DFT results

Zn2Sn2GeO8 (C2/m, No. 12)
functional: DFT (PBEsol)
conduction-band effective mass: 0.27 m_e

AgAuC2N2S2 (Cc, No. 9)
functional: r2SCAN meta-GGA
conduction-band effective mass: 0.59 m_e

Tl2PbI4 (C2/m, No. 12)
functional: SCAN+rVV10
conduction-band effective mass: 0.38 m_e

CsRbLi2Mo2O8 (P3)
functional: HSE06 hybrid DFT
remark: doubtful
conduction-band effective mass: 5.50 m_e

Ra2SrPo3 (P-3m1)
functional: r2SCAN meta-GGA
conduction-band effective mass: 0.37 m_e

ordered Sc0.4In0.4Ga0.2N (C2/m, No. 12)
functional: HISS
remark: doubtful
conduction-band effective mass: 0.48 m_e

CsRbNbVN4 (F-43m, No. 216)
functional: DFT (PBEsol)
conduction-band effective mass: 0.29 m_e

In2SiS3 (P-1, No. 2), freestanding sheet, 1-layer slab
functional: rVV10
conduction-band effective mass: 0.76 m_e

TlGeF2Br (P21/m, No. 11)
functional: r2SCAN+rVV10
remark: doubtful
conduction-band effective mass: 0.83 m_e

Bi6Se4S2Te3 (P-1, No. 2)
functional: rev-vdW-DF2
conduction-band effective mass: 0.13 m_e

ordered GeS0.25Se0.75 (P21/m, No. 11), freestanding sheet, layer count 2
functional: rVV10
conduction-band effective mass: 0.19 m_e

AgAlSeS (I212121, No. 24)
functional: r2SCAN meta-GGA
conduction-band effective mass: 0.21 m_e

Ag2InGaGeO6 (C2)
functional: revTPSS
conduction-band effective mass: 0.38 m_e

ordered In0.6Ga0.4P0.6Sb0.4 (Cm, No. 8)
functional: r2SCAN+D4
conduction-band effective mass: 0.05 m_e

Mg2Zn4SeS4Te (Cm, No. 8)
functional: r2SCAN meta-GGA
conduction-band effective mass: 0.19 m_e

SrCuCo2F8 (Cmmm)
functional: r2SCAN meta-GGA
remark: doubtful
conduction-band effective mass: 4.24 m_e